Compound; Space group; System; Method; Remark; A_iso(²⁹Si) [MHz]; Anisotropic ²⁹Si hyperfine constant b (A∥ = a + 2b) [MHz]
4H-silicon carbide; P63mc; vanadium substitutional on silicon neighboring fluorine in an interstitial position, 4H polytype, charge -1, spin 1/2, on the hexagonal site of Si, about Cs symmetry, nucleus: Si with 1 F at 1.88 Å and 4 C at 1.91 to 1.94 Å, 3.08 Å from the atom with the most spin, mean of 2 alike; r²SCAN on HSE06 geometries; the isotropic part lacks core polarization; -31.7; -1.92
beta-silicon nitride; -; aluminum–aluminum complex (Al_Si–Al_Si), charge -1, spin 1/2, about Cs symmetry, nucleus: Si with 4 N at 1.69 to 1.75 Å, 3.43 Å from the atom with the most spin, mean of 4 alike; DD-PBE0 on HSE06 geometries; the isotropic part lacks core polarization; 3.27; -0.47
sinoite (disilicon dinitride oxide); -; carbon–nitrogen complex (C_N–N_O), charge +1, spin 1/2, about C1 symmetry, nucleus: Si with 3 N at 1.65 to 1.71 Å and 1 C at 1.83 Å, 1.71 Å from the atom with the most spin; HSE06; the isotropic part lacks core polarization; 14.5; -7.69
zincblende Si0.5Ge0.5; F-43m; mercury substitutional on silicon (Hg_Si), an ordered alloy, charge 0, spin 1, about C3v symmetry, nucleus: Si with 4 Ge at 2.39 to 2.41 Å, 2.39 Å from the atom with the most spin, mean of 6 alike; PBEsol on HSE06 geometries; "the ground state is unsure; the isotropic part lacks core polarization"; -2.12; -1.63
hafnium silicate (HfSiO4); I41/amd; silicon–silicon complex (Si_Hf–Si_Hf), charge +3, spin 3/2, about C1 symmetry, nucleus: Si with 4 O at 1.60 to 1.71 Å, part of the defect, 7.06 Å from the atom with the most spin; DD-PBE0 on HSE06 geometries; the isotropic part lacks core polarization; 0.13; -0.08
diamond cubic silicon; Fd-3m; gold–iron complex (Au_Si–Fe_i), charge -1, spin 2, about Cs symmetry, nucleus: Si with 4 Si at 2.33 to 2.36 Å, 4.74 Å from the atom with the most spin, mean of 2 alike; HSE06; "the ground state is unsure; the isotropic part lacks core polarization"; -10.2; -1.58
wurtzite gallium nitride; -; lithium–silicon complex (Li_Ga–Si_Ga), charge +1, spin 1, about C1 symmetry, nucleus: Si with 4 N at 1.73 to 1.80 Å, part of the defect, 3.87 Å from the atom with the most spin; r²SCAN on HSE06 geometries; the isotropic part lacks core polarization; 1.37; -0.16
monoclinic zirconium dioxide; P21/c; calcium–silicon complex (Ca_Zr–Si_Zr), charge -1, spin 1/2, about C1 symmetry, nucleus: Si with 4 O at 1.62 to 1.69 Å, part of the defect, 3.0 Å from the atom with the most spin; r²SCAN on HSE06 geometries; "this charge is never the stable one; the isotropic part lacks core polarization"; 13.0; -0.33
ordered Hf0.5Zr0.5O2; Pc; silicon–vacancy complex (Si_Hf–V_O), polar orthorhombic phase, Hf and Zr in alternate (001) planes, charge -1, spin 1/2, on the O site with 2 Hf and 1 Zr at a mean 2.11 Å, about C1 symmetry, nucleus: Si with 2 O at 1.72 to 1.73 Å, part of the defect and with the most spin; PBEsol on HSE06 geometries; the isotropic part lacks core polarization; -519; -48.4
alpha-quartz SiO2; P3221; C on O's site next to interstitial Na, charge 0, spin 1/2, about C1 symmetry, nucleus: Si with 3 O at 1.60 to 1.65 Å and 1 C at 1.85 Å, part of the defect, 1.85 Å from the atom with the most spin; r²SCAN on HSE06 geometries; the isotropic part lacks core polarization; 43.9; -1.29